LiSr2O6I (space group R-3, No. 148) by LDA => formation energy -2.21 eV/atom
TaNb2Co6Ga3 (space group Immm, No. 71) by r2SCAN => formation energy -0.37 eV/atom
Pb6GeSn5 (space group P3m1, No. 156) by MS-B86bl (remark: doubtful: it includes the strain energy of another functional's geometry) => formation energy 0.18 eV/atom
VRh (space group Cmcm, No. 63) by HSE06 => formation energy -0.55 eV/atom